DFT results

## Ca₉P (#164)
r2SCAN results
largest site-resolved magnetic moment: 0.06 μ_B
saturation magnetisation μ_0M_s: 0.03 T
magnitude of the spin polarisation of the Fermi-level density of states: 8 %

## ScTc (#221)
r2SCAN results
remark: the magnetic order is undecided
largest site-resolved magnetic moment: 0.90 μ_B
saturation magnetisation μ_0M_s: 0.34 T
magnitude of the spin polarisation of the Fermi-level density of states: 41 %
E(lowest non-FM order) − E(FM): 2 meV per magnetic atom

## Co₂LiO₄ (#10)
HSE06 results
largest site-resolved magnetic moment: 0.99 μ_B
saturation magnetisation μ_0M_s: 0.00 T
E(lowest non-FM order) − E(FM): -16 meV per magnetic atom

## H₂RhTb (#225)
r2SCAN results
remark: 4f moments left out; the magnetic order is undecided
largest site-resolved magnetic moment: 0.21 μ_B
saturation magnetisation μ_0M_s: 0.07 T
magnitude of the spin polarisation of the Fermi-level density of states: 6 %
E(lowest non-FM order) − E(FM): 3.7 meV per magnetic atom

## AgCrGeS₄ (#10)
r2SCAN results
largest site-resolved magnetic moment: 2.62 μ_B
saturation magnetisation μ_0M_s: 0.00 T
E(lowest non-FM order) − E(FM): -37.6 meV per magnetic atom

## delafossite AgCrO2 (R-3m)
r2SCAN+U+rVV10 results
largest site-resolved magnetic moment: 2.42 μ_B
saturation magnetisation μ_0M_s: 0.00 T
E(lowest non-FM order) − E(FM): -6 meV per magnetic atom

## LiZr2Te3 (R3m)
HSE06 results
largest site-resolved magnetic moment: 0.14 μ_B
saturation magnetisation μ_0M_s: 0.01 T

## CN₄V₅ (#160)
r2SCAN results
remark: the magnetic order is undecided
largest site-resolved magnetic moment: 0.59 μ_B
saturation magnetisation μ_0M_s: 0.12 T
magnitude of the spin polarisation of the Fermi-level density of states: 60 %
E(lowest non-FM order) − E(FM): 1 meV per magnetic atom

## AsFe₆Ga (#187)
r2SCAN results
largest site-resolved magnetic moment: 2.72 μ_B
saturation magnetisation μ_0M_s: 1.84 T
magnitude of the spin polarisation of the Fermi-level density of states: 39 %
E(lowest non-FM order) − E(FM): 69 meV per magnetic atom

## CrRuP4 (P2/m)
r2SCAN results
largest site-resolved magnetic moment: 2.10 μ_B
saturation magnetisation μ_0M_s: 0.00 T
E(lowest non-FM order) − E(FM): -168 meV per magnetic atom

## Ga₂IrLi (#123)
r2SCAN results
largest site-resolved magnetic moment: 0.42 μ_B
saturation magnetisation μ_0M_s: 0.00 T
magnitude of the spin polarisation of the Fermi-level density of states: 0.0 %
E(lowest non-FM order) − E(FM): -7.1 meV per magnetic atom

## CoRuS₄ (#14)
r2SCAN results
largest site-resolved magnetic moment: 1.15 μ_B
saturation magnetisation μ_0M_s: 0.13 T
magnitude of the spin polarisation of the Fermi-level density of states: 100 %
E(lowest non-FM order) − E(FM): 27 meV per magnetic atom